crystal & symmetry & system & observed & theory & remark & result \\
\hline
Sr₂Ca₂Mg₂SbAsP₂ & #8 & - & - & r²SCAN+D3(BJ) & - & electron effective mass 0.35 m0 \\
ScAgS₂ & #156 & - & - & GGA-PBEsol & - & electron effective mass 0.82 m0 \\
CsCl-type RhIn & Pm-3m & - & - & HISS & without LO-TO splitting & highest-frequency Γ mode without LO–TO splitting 180 cm⁻¹ \\
Ag₂Se & #63 & with the lattice vectors of Ag₂S & unstrained Ag2Se (P212121): band gap 0.08 eV (293 K) & mBJ & - & calculated band gap 1.4 eV \\